Simulation summary

crystal & space group & case & theory & remark & surface energy [J/m2] \\
\hline
TiAuAl & I4mm & (110) surface, 8.3 Å film & rVV10+SOC & doubtful: it includes the strain energy of another functional's geometry & 1.59 \\
Nb$_{6}$VPt(100) & I4/mmm, no. 139 & 4.6 Å film & PET-OMAD-S (machine-learned potential) & - & 2.16 \\
Ca$_{2}$ZnO$_{3}$(110) & Cmc2$_{1}$, no. 36 & 11.2 Å film & r²SCAN & doubtful: the cells may differ in a second way, such as a distortion that only some of them made, so their differences needn't come from the stated change & 1.37 \\
Ag$_{4}$Zn$_{5}$Al(110) & P4/mmm, no. 123 & 7.9 Å film & HSE06 & doubtful: it includes the strain energy of another functional's geometry & 0.93 \\
ScZr$_{2}$Au$_{6}$(100) & C2/m, no. 12 & 4.3 Å film & r²SCAN & - & 1.72 \\
LiAlH$_{4}$(001) & I4$_{1}$/a, no. 88 & 13.0 Å film & PBEsol & - & 0.24 \\
BeHg$_{3}$Te$_{4}$(100) & I-42m, no. 121 & 15.7 Å film & PBEsol & doubtful: the cells may differ in a second way, such as a distortion that only some of them made, so their differences needn't come from the stated change & 0.48 \\
IrZnIn2 & P63/mmc & (0001) surface, 8.6 Å film & HSE06 & doubtful: it includes the strain energy of another functional's geometry & 1.04 \\
FeIr$_{4}$Rh$_{3}$(010) & C2/m, no. 12 & 4.0 Å film & optB88-vdW & doubtful: it includes the strain energy of another functional's geometry & 3.05 \\
CaSn$_{2}$Te$_{3}$(001) & Immm, no. 71 & 13.4 Å film & r²SCAN & - & 0.40 \\
Ba$_{3}$Mg$_{2}$Zn(110) & P4/mmm, no. 123 & 11.6 Å film & r²SCAN & - & 0.44 \\
TaWMo2 & Immm & (100) surface, 11.1 Å film & PET-OMAD-S (machine-learned potential) & - & 3.73 \\
In$_{4}$N$_{3}$As(11-20) & P3m1, no. 156 & 7.3 Å film & r²SCAN & - & 0.74 \\
TiNb2Mo3 & Cmm2 & (010) surface, 11.3 Å film & HSE06 & doubtful: it includes the strain energy of another functional's geometry & 2.70 \\
Cr$_{3}$Fe$_{3}$GeAs$_{2}$(10-10) & P-62m, no. 189 & 15.3 Å film & PET-OMat-S (machine-learned potential) & - & 1.65 \\
Ca$_{4}$Ag$_{2}$Ga(10-11) & R-3m, no. 166 & 4.4 Å film & HSE06 & doubtful: it includes the strain energy of another functional's geometry & 0.65 \\
InGaTe(11-20) & P3m1, no. 156 & 10.4 Å film & HSE06 & doubtful: it includes the strain energy of another functional's geometry & 0.25 \\
Ti$_{2}$Sn(001) & I4/mmm, no. 139 & 4.5 Å film & BEEF-vdW & - & 2.42 \\
Ti2VCN2 & I4/mmm & (110) surface, 8.3 Å film & HISS & doubtful: it includes the strain energy of another functional's geometry & 1.57 \\
CrCo(001) & Pmma, no. 51 & 17.2 Å film & MACE-MPA-0 (machine-learned potential) & - & 2.63 \\
HfZr$_{2}$N(100) & Immm, no. 71 & 9.9 Å film & MACE-MPA-0 (machine-learned potential) & - & 1.99 \\
cubic Mg$_{2}$Si(311) & - & 11.4 Å film & PBEsol & - & 1.24 \\
SrCaInN(110) & Cmcm, no. 63 & 10.6 Å film & r²SCAN & - & 0.90 \\
LaMnSbO$_{6}$(11-20) & P312, no. 149 & 7.7 Å film & vdW-DF-cx & doubtful: it includes the strain energy of another functional's geometry & 1.53 \\